Compound, System, Functional, Remark, "Core-level O 1s binding energy (from the vacuum level of the adsorbate-free surface, calibrated to one measured line) [eV]", Core-level O 1s binding-energy shift (relative to the substrate's own line) [eV]
amorphous SiO2 with 4.1 Si-CH3 per nm², "O atom (in O2; bonded to O, and to C of the surface) of reacted O2 (turned into CH3O2 (with CH3 from the slab, on Si)), coverage 0.69 per nm²", PBEsol ΔSCF on r²SCAN+rVV10 geometries, "its lab check passed, but had no case like this; one small patch, and a learned potential made the glass; other products may be lower; less sure, as electrons probably drifted into a level that the hole pulls down", 539.27, 1.96